DFT results

I3 K1 Rb1 Tl1 (space group C2/c) by r²SCAN -> mean clamped-ion dielectric constant 3.364, orientationally averaged refractive index in the long-wavelength limit 1.834